DFT results

Formula & Space group & System & Functional & Remark & Result \\
\hline
Ta$_2$O$_3$(TeO$_3$)$_2$ & No. 14 & native Te interstitial, at the chemical potential limit most favorable to the defect & r2SCAN with HSE06 band edges & further charges may be stable & ΔE$_f$(q = -1) with the Fermi energy at the VBM 7.38 eV; ΔE$_f$(q = -2) with the Fermi energy at the VBM 10.26 eV; ΔE$_f$(q = -3) with the Fermi energy at the VBM 14.62 eV; ΔE$_f$(q = -4) with the Fermi energy at the VBM 18.27 eV \\
o-HfO$_2$ & No. 29 & pair made of a substitutional Zr impurity at the Hf site and a substitutional Si impurity at the Hf site & PBE0 & - & E(+1/0) - E$_{VBM}$ 1.36 eV; acceptor ionization energy (0/-1) 5.34 eV; E(-1/-2) - E$_{VBM}$ 5.45 eV \\
CaMn2P2 & I4/mmm & (101) surface, ending in P over Mn, from the bulk band edges & r2SCAN & - & conduction band minimum below the vacuum level 4.48 eV \\
Sr2Ti2O5 & P4/mmm & (100) surface, ending in Sr2O2 over Ti2O3 and, on the other side, ending in Ti2O3 over Sr2O2 & r2SCAN & - & average surface energy 1.20 J/m^2; average isotropic surface stress (positive = tensile) 1.9 N/m \\
SnGe$_7$Te$_8$ & No. 160 & (11-20) face, outermost layer SnGe$_3$Te$_4$, subsurface Ge$_4$Te$_4$, from the bulk band edges & r2SCAN+rVV10 & - & E$_{vac}$ − E$_{VBM}$ 4.48 eV \\
Cu$_2$Al$_2$Te$_3$Se & No. 5 & Se-on-Te antisite defect, Wyckoff position 4c at (0.25, 0.74, 0.76), growth conditions giving the defect its lowest formation energy & r2SCAN+rVV10 with HSE06 band edges & - & formation energy for E$_F$ in the middle of the band gap 0.05 eV \\
Zr$_2$Nb$_2$C$_3$ & No. 12 & (20-1) face, outermost layer Zr, subsurface C & r2SCAN & - & perpendicular relaxation of the outermost zirconium atoms away from the slab's central plane -0.19 Å \\
CaTiSiO$_5$ & No. 15 & vacant Ti site, at the chemical potential limit most favorable to the defect & r2SCAN with HSE06 band edges & - & ΔE$_f$(q = -4) with the Fermi energy at the VBM 15.30 eV \\